{"compound": "TiVSi4(001) surface", "space_group": "#12", "system": "14.2 Å film", "method": "GAM", "work function [eV]": 4.22}
{"compound": "In3Ga3As5Sb", "space_group": "#25", "system": "lead replacing indium (Pb_In) (next to 4 As), 1 in 6", "method": "PBEsol", "remark": "doubtful", "energy of substitution [eV]": 1.06}
{"compound": "IrB3", "space_group": "P-6m2", "method": "SG4", "formation energy [eV per atom]": -0.04}
{"compound": "Ta2ReS5Se", "space_group": "#8", "system": "sheet, 1 layer", "method": "r²SCAN+D3(BJ)", "cleaving energy [J/m^2]": 0.47}
{"compound": "HfTiMoNi", "space_group": "#216", "system": "neutral hafnium vacancy (V_Hf), 32-atom cell", "method": "SOGGA", "DOS near E_F (about ±0.4 eV) [states/eV per atom]": 0.844}
{"compound": "ZrTa3C4", "space_group": "I4/mmm", "method": "HSE06", "DOS near E_F (about ±0.4 eV) [states/eV per atom]": 0.247}
{"compound": "Sr6GeN2", "space_group": "C2/m", "system": "(010) surface, 7.9 Å film", "method": "r²SCAN", "work function [eV]": 2.49}
{"compound": "GaAl6P3As4", "space_group": "#2", "system": "neutral antisite phosphorus on the arsenic sublattice (P_As) (next to 5 Al and 1 Ga), 28-atom cell", "method": "LDA", "DOS near E_F (about ±0.4 eV) [states/eV per atom]": 0.372}
{"compound": "Lu5Ir2(110) surface", "space_group": "#15", "system": "11.6 Å film", "method": "BLYP", "remark": "doubtful: it includes the strain energy of another functional's geometry", "γ_surf [J/m^2]": 1.13}
{"compound": "ScNiZn4", "space_group": "#51", "system": "tungsten replacing scandium (W_Sc), 1 in 4", "method": "OFR2", "DOS near E_F (about ±0.4 eV) [states/eV per atom]": 0.436}
{"compound": "Mo3Co2PtAl2", "space_group": "#6", "system": "neutral antisite aluminum on the platinum sublattice (Al_Pt), 32-atom cell", "method": "PBEsol", "average outward movement of the atoms coordinating the defect site [Å]": -0.001, "maximum host-atom displacement [Å]": 0.109}
{"compound": "Tl2PbZrS4", "space_group": "#15", "system": "neutral antisite thallium on the zirconium sublattice (Tl_Zr), 32-atom cell, from the pure elements", "method": "MS1", "remark": "doubtful: it includes the strain energy of another functional's geometry", "defect formation enthalpy ΔH_f [eV]": 5.84}
{"compound": "MgCdSeTe", "space_group": "#24", "method": "SOGGA", "remark": "doubtful", "orientationally averaged electronic relative permittivity ε_r,∞": 6.572, "directionally averaged long-wavelength refractive index": 2.563}
{"compound": "Co2P2O7", "space_group": "C2/m", "system": "(110) surface, 5.0 Å film", "method": "r²SCAN", "ionization potential [eV]": 6.36}
{"compound": "Ga2SSe2", "space_group": "#44", "system": "neutral gallium vacancy (V_Ga), 45-atom cell", "method": "r²SCAN", "total magnetization of the cell [μB]": 1, "highest spin magnetic moment among all atomic sites [μB]": 0.328}
{"compound": "CuPtF6", "space_group": "#2", "system": "chromium replacing copper (Cr_Cu) (site 1 of 2), 1 in 6", "method": "r²SCAN", "total magnetization of the cell [μB]": 7}
{"compound": "Y2RhSi2", "space_group": "P4/mbm", "system": "(100) surface, 6.5 Å film", "method": "r²SCAN", "avg. NN distance r_NN [Å]": 2.664, "film thickness t from the outermost nuclear positions [Å]": 5.300, "closest atom–atom distance [Å]": 2.474}
{"compound": "In3GaTe4", "space_group": "Pmmm", "system": "neutral Te interstitial, 32-atom cell, from the pure elements", "method": "LDA", "remark": "doubtful: it includes the strain energy of another functional's geometry", "defect formation enthalpy ΔH_f [eV]": 1.85}
{"compound": "IrCo7Ni2", "space_group": "C2/m", "system": "(100) surface, 18.7 Å film", "method": "HSE06", "DOS near E_F (about ±0.2 eV) [states/eV per atom]": 0.319, "spin polarization near the Fermi level [%]": -19.65, "highest spin magnetic moment among all atomic sites [μB]": 2.176}
{"compound": "scheelite lutetium vanadate", "method": "r²SCAN+rVV10", "formation energy [eV per atom]": -3.29}
{"compound": "K2PtC6N6", "space_group": "#162", "system": "aluminum replacing carbon (Al_C), 1 in 18", "method": "HSE06", "theoretical largest energy gap near the Fermi level [eV]": 2.889, "theoretical energy separation between the highest filled and lowest empty states [eV]": 2.889, "total magnetization of the cell [μB]": 1, "highest spin magnetic moment among all atomic sites [μB]": 0.660}
{"compound": "CaYIr2Ga", "space_group": "#5", "method": "HSE06", "DOS near E_F (about ±0.4 eV) [states/eV per atom]": 0.382}
{"compound": "Ti3Se5", "space_group": "#2", "system": "neutral titanium vacancy (V_Ti) (site 4 of 4), 32-atom cell", "method": "r²SCAN", "average outward movement of the atoms coordinating the defect site [Å]": 0.021, "maximum host-atom displacement [Å]": 0.171}
{"compound": "Co6BSiGe", "space_group": "P-6", "method": "LDA", "total magnetic moment per atom [μ_B/atom]": 0.40}